At the harmonic transition-state theory on optB88-vdW//rev-vdW-DF2 level, the surface step Cu(dmap)2* → Cu(CH3N(CH3)CH2C(CH3)O)(dmap)* + H* on the Al-terminated θ-CuAl2(001) surface with a precoverage of 5.5 C2H5 per nm² (1.83 nm² cell, dmap: 1-dimethylamino-2-propoxide) (remark: the same calculation in rev-vdW-DF2 missed its lab check on clean surfaces' barriers; the surface itself rearranges; the layer rearranges into a higher form than its reference, and a lower one may exist; may be too fast, as any rise to the separated fragments isn't counted) shows a decadic logarithm of the reactive sticking coefficient at 300 °C in the absence of blocking by the layer of -15.2.
At the RPBE-D3//r2SCAN+rVV10 level, W(CO)6 adsorbed on α-cristobalite SiO2(101) with 4.9 Si-CH3 per nm² (coverage 0.61 per nm², intact) (remark: not checked against measurements) shows an adsorbate binding energy E_b (more negative = stronger binding) of -0.42 eV.
At the r2SCAN+rVV10 level, an m-HfO2 (001) slab in vacuum (P21/c, 6 cation layers) (2×1 lateral cell (53 Å²), no adsorbates, 1 substitutional Ce at Hf sites, dopants in the film centre) (remark: not checked against measurements; the k-mesh can miss a band edge) shows an ionisation energy (mean of both faces) of 7.41 eV, an E_vac − E_CBM averaged over both faces of 5.45 eV and a calculated bandgap (counting any surface states) of 1.96 eV.
At the r2SCAN on HSE06 geometries level, Al on Hf's site next to Sn on Hf's site in monoclinic HfO2 [P21/c] (charge 0, spin 1/2, about C1 symmetry, nucleus: Al with 6 O at 1.85 to 2.11 Å, part of the defect, 2.11 Å from the atom with the most spin) (remark: a lower, rearranged state exists) shows a ²⁷Al C_Q of 5.79 MHz and a ∫(ρ↑ − ρ↓) dV over the atom's Voronoi cell of -0.008 electrons.
At the HSE06 ΔSCF level, an O atom (bonded to 3 In at 2.16 to 2.39 Å and 1 Hf at 2.19 Å; 4.6 Å from the defect's centre; 1.1 Å into the amorphous In3GaZn2O8 from the interface) at an O vacancy (charge 0; 0.5 Å into the amorphous In3GaZn2O8 from the interface) in a stack of HfO2 on In3GaZn2O8 (both amorphous) (remark: atoms' shifts narrowly missed their lab check; one small model of the interface) shows an O 1s chemical shift from the average binding energy in the bulk-like region of the amorphous In3GaZn2O8 in the absence of the defect of 0.11 eV.
According to r2SCAN+rVV10 on rescaled rev-vdW-DF2 geometries, Al/Co-terminated CoAl(110) with Cl in a subsurface interstitial position (1.5 Cl nm⁻², minimum-energy site for 2.15 Å ≤ depth ≤ 4.3 Å) (remark: the same calculation in rev-vdW-DF2 missed its lab check on pure metals; the slab may have a lower magnetic state; magnetic, but relaxed without spin) has a chlorine incorporation energy for μ_Cl = E(HCl) − ½ E(H2) (gas-phase references, negative if exothermic) of 7.74 eV and an energy with respect to surface-adsorbed Cl of 9.36 eV.
At the r2SCAN level, cleavage through a sheet of interstitial H in the (10-10) plane of GaN [#186] (wurtzite-type, H sheet concentration 3.02 nm⁻², i.e. 1 per 2 (1×1) cells of the plane, no net charge, original interplanar gap of 1.84 Å at the cut, each half ending in Ga and N, H at the surface following cleavage and relaxation) (remark: may be a surface state) shows an E_vac − E_HOMO for the surface with H of 4.39 eV.
At the r2SCAN level, an Ag-for-Ru substitution (Ag_Ru) in Al3Ru2 [#139] shows an Ag Bader charge of -1.32 e, an Ag site moment, m(Ag) of 0 μ_B, a relaxation volume of 4.8 Å^3, a minimum Ag-Al distance of 2.64 Å and a minimum Ag-Ru distance of 2.91 Å.
According to PBE0-D3(BJ)//ωB97X-D3(BJ), the gas-phase protolysis SnH2(CH3)2 + H2 → SnH3(CH3) + CH4 (remark: the same calculation in ωB97M-V missed its lab check on activation energies) has a ΔH‡(298 K) relative to separated reactants on the singlet surface of 261.4 kJ/mol.
At the HSE06 level, an unsaturated bond on a Ga atom bonded to three N atoms, close to the interface of Al2O3 on Al0.25Ga0.75N(0001) (0.9 Å into the Al0.25Ga0.75N from interface 1, the Ga face, (0001), of Al0.25Ga0.75N against Al2O3, total charge 0, reaction: Ga-H + NH3 → Ga-NH2 + H2) (remark: one path at one site in one model; an end point may not be fully relaxed; not checked against measurements) shows an activation energy for the reverse reaction, E_a,r of 0.64 eV.
According to HSE06 ΔSCF, a Si atom (bonded to 2 Si at 2.36 to 2.37 Å and 1 Ge at 2.56 Å; 2.0 Å from the defect's centre; 0.8 Å into the Si from the interface) at a Ge vacancy (charge 0; 0.7 Å into the Si0.5Ge0.5 from the interface) in a stack of coherently strained Si0.5Ge0.5 on (001) silicon (remark: atoms' shifts narrowly missed their lab check; one small model of the interface; includes a wider rearrangement of the stack; atoms move off their sites; the frozen core made Si's shifts 12% too large in test molecules) has a Si 2p chemical shift relative to the same atom in the absence of the defect of 0.03 eV.
According to r2SCAN+rVV10//rev-vdW-DF2, the reaction Co(iPr-amd)2* → Co(iPr-amd)* + iPr-amd* on Si-terminated CoSi2(111) (iPr-amd: N,N'-diisopropylacetamidinate) (remark: the same calculation in rev-vdW-DF2 missed its lab check; may be bound too weakly, as this method favours another spin) has an energy barrier for the surface reaction from the adsorbed initial state of 0.44 eV and an E_TS relative to the gas-phase reactant of -2.29 eV.